PBEsol predicts that the (001) surface of AgHf2 (#139) (5.9 Å thin film) has a density of states N(E) averaged over approximately EF ± 0.2 eV of 2.096 states/eV per atom. rSCAN predicts that the (010) surface of GePt2Si (#31) (11.6 Å thin film) has a density of states N(E) averaged over approximately EF ± 0.2 eV of 0.277 states/eV per atom. PBEsol gives AlCu (#166) a density of states N(E) averaged over approximately EF ± 0.2 eV of 0.308 states/eV per atom and a mean magnitude of the group velocity on the Fermi surface of 9.626 10⁵ m/s. r2SCAN predicts that LaScTe (P4/nmm) has a density of states N(E) averaged over approximately EF ± 0.2 eV of 0.816 states/eV per atom. r2SCAN predicts that a slab model of the (111) surface of Ni3Pt (~8 Å thick, outermost Pt replaced by Ge) has a density of states N(E) averaged over approximately EF ± 0.2 eV of 0.828 states/eV per atom, a spin polarization P close to the Fermi level of -48.53 % and a largest single-site spin moment (m_max) of 0.777 μB. PBEsol predicts that a slab model of the (0001) surface of lanthanum metal (~9 Å thick, outermost La replaced by Sc) (remark: doubtful: the average over energy may be far from the value at the Fermi level itself, and can even change the other way) has a density of states N(E) averaged over approximately EF ± 0.2 eV of 3.332 states/eV per atom. PBE gives B2CoMn (#31) a density of states N(E) averaged over approximately EF ± 0.2 eV of 0.501 states/eV per atom, a spin polarization P close to the Fermi level of -48.05 % and a largest single-site spin moment (m_max) of 1.678 μB. PBEsol gives the (001) surface of MoO2 (Fd-3m) (4.1 Å film) a density of states N(E) averaged over approximately EF ± 0.2 eV of 0.319 states/eV per atom.